Simulation summary

| crystal | space group | case | functional | remark | result |
|---|---|---|---|---|---|
| Nb<sub>5</sub>TaAs<sub>2</sub>P<sub>4</sub> | Cm | neutral Va<sub>As</sub> defect (site 2 of 2), supercell size: 36 atoms | HSE12s | - | average DOS within approximately ±0.4 eV of the Fermi level 0.268 states/eV per atom |
| Ta2W4GaB7 | C2 | - | PBEsol | doubtful: it relaxed to a cell whose proportions differ from the given one's by over 8% | average DOS within approximately ±0.4 eV of the Fermi level 0.332 states/eV per atom; TaW<sub>2</sub>B<sub>4</sub>–TaW<sub>2</sub>Ga<sub>4</sub> mixing energy (Immm endmembers as reference) 196.1 meV atom⁻¹ |
| MnMoP2 | P63/mmc | neutral Mn-on-P antisite, 32-atom cell | HSE12s | - | average DOS within approximately ±0.4 eV of the Fermi level 0.318 states/eV per atom; DOS spin polarization near E<sub>F</sub> -42.65 %; largest on-site spin moment 3.846 μB |
| SnMn<sub>3</sub> | P6<sub>3</sub>/mmc | Cd<sub>Sn</sub> defect, 1 out of 6 | PBEsol | - | average DOS within approximately ±0.4 eV of the Fermi level 1.353 states/eV per atom; DOS spin polarization near E<sub>F</sub> 37.31 %; M<sub>tot</sub> per cell 28.43 μB; largest on-site spin moment 1.621 μB |